Q: What does DFT (r2SCAN) give for YFe11Si (space group Imm2)?
A: The net moment is 2.12 μB/atom.

Q: What does HSEsol give for MgZnBe2Te4 (space group I-4)?
A: The net moment is 0.00 μB/atom.

Q: What does DFT-PBEsol give for BaThW4Si4C2 (space group P4/mmm)?
A: The net moment is 0.00 μB/atom.

Task: estimate the DFT (r2SCAN) result for Sr2Sc2O5 (space group Ima2).
Answer: net moment 0.00 μB/atom

Task: estimate the r2SCAN+U+rVV10 result for GdTi16Ge15O48 (space group P1) (remark: the magnetic order is undecided).
Answer: net moment 0.07 μB/atom

Task: estimate the r2SCAN+rVV10 result for Ca3MoO6 (space group P2_1/c).
Answer: net moment 0.00 μB/atom

Q: What does DFT (r2SCAN) give for YMoN2 (space group Pnma)?
A: The net moment is 0.00 μB/atom.

Q: What does DFT (r2SCAN) give for TcGe2 (space group C2/m)?
A: The net moment is 0.00 μB/atom.

Q: What does r2SCAN+D4 give for CdI2-type zirconium ditelluride?
A: The net moment is 0.00 μB/atom.

Task: estimate the HSEsol result for TlAg4Zn8Al3Te16 (space group P-4m2).
Answer: net moment 0.00 μB/atom

Q: What does DFT (r2SCAN) give for ZnB2O4 (space group C2/c)?
A: The net moment is 0.00 μB/atom.

Task: estimate the DFT (r2SCAN) result for Rb2GdScO4 (space group Pbcm).
Answer: net moment 0.00 μB/atom

Task: estimate the r2SCAN+rVV10 result for KZr6C4Te4 (space group P2/m).
Answer: net moment 0.00 μB/atom

Task: estimate the r2SCAN+U result for Fe11V2O4(PO4)7 (space group P1).
Answer: net moment 0.02 μB/atom

Q: What does r2SCAN+rVV10 give for Li2Hg3Cd6SnTe4Se8 (space group P222)?
A: The net moment is 0.00 μB/atom.

Q: What does DFT (r2SCAN) give for CsCuWTe4 (space group I-4)?
A: The net moment is 0.00 μB/atom.

Q: What does hybrid DFT (HSE06) give for orthorhombic perovskite neodymium indate (remark: 4f moments left out)?
A: The net moment is 0.00 μB/atom.

Task: estimate the DFT (r2SCAN) result for pentasodium aluminate (Na5AlO4) (space group P2_1/m).
Answer: net moment 0.00 μB/atom

Q: What does HSEsol give for Ba16InAl7TaSb7S40 (space group Cm)?
A: The net moment is 0.00 μB/atom.

Task: estimate the r2SCAN+U result for AlWO4 (space group C2/m).
Answer: net moment 0.00 μB/atom

Q: What does DFT (r2SCAN) give for Nd(HF)(BF4)2F (space group P2_1/m) (remark: 4f moments left out)?
A: The net moment is 0.00 μB/atom.

Q: What does DFT (r2SCAN) give for Sn2IrO6 (space group Pmma) (remark: the magnetic order is undecided)?
A: The net moment is 0.00 μB/atom.

Q: What does DFT-PBEsol give for Sc3CO2 (space group C2/c)?
A: The net moment is 0.00 μB/atom.

Task: estimate the DFT (r2SCAN) result for ScMnAl (space group Imma).
Answer: net moment 0.00 μB/atom